DFT results

α-cristobalite SiO2(101) with 4.9 single Si-OH groups per nm², reaction O-SnMe(NMe2)2* + O3 → O-Sn(NMe2)2(OOOMe)* (oxidant's insertion; following O-H* + SnMe(NMe2)3 → O-SnMe(NMe2)2* + HNMe2; the grafted Sn is bonded to one O of the surface), surface cell area 1.63 nm²; r²SCAN+rVV10 (remark: the surface has already gained unpaired spins); ZPE contribution to the adsorption energy of the precursor state before reaction 0.05 eV
Si(100)-(2×1), with one Cl on each dimer atom, etch step (*Ge)(*Si)(*SiCl)SiCl + Cl(g) → (*Ge)(*SiCl)SiCl2 + *Si• (Cl• breaking the Si-Si back bond; Ge in place of one of the site's Si neighbours), 1.18 nm² cell; r²SCAN+rVV10 (remark: without the halogen atom's spin-orbit coupling); zero-point energy contribution to the adsorption energy prior to reaction 0.01 eV; ZPE(product) − ZPE(separated reactants) 0.02 eV
amorphous Si3N4 with 4.3 F and 4.3 NH per nm², etch step (*N)2(*NH)SiF + CHF3(g) → (*N)2SiF2 + *NH(CHF2) (CHF3 breaking the Si-N back bond (to *NH)), at the Si that starts bonded to F at 1.59, N at 1.69, N at 1.80 and N at 1.84 Å, whose 1.69 Å bond breaks, 1.16 nm² cell; r²SCAN+rVV10 (remark: one patch of a glass that a learned potential made; one site of one small amorphous model; the surface is metastable, as it has a lower form); zero-point contribution to the adsorption energy of the reactant 0.03 eV